Computed values

compound	space group	case	functional	real part of the film's complex refractive index at 236 nm	imaginary refractive index k of the film at 236 nm
Ga13 O6 Se9	C2	gap: HSE06, wavelength: 236, period: 100, width: 30, height: 150	r²SCAN with the gap of HSE06, with independent particles	3.15	1.68